formula	space group	system	theory	remark	formation energy E_f [eV]
tetragonal Y3ZrRh4	P4/mmm	neutral zirconium-site vacancy (V_Zr), 32 atoms per supercell, pure elements as reference	r²SCAN	-	3.3
tetragonal RbMgH2F	P4/mmm	neutral interstitial magnesium (Mg_i), 40 atoms per supercell, pure elements as reference	HSE06	doubtful: it includes the strain energy of another functional's geometry	5.3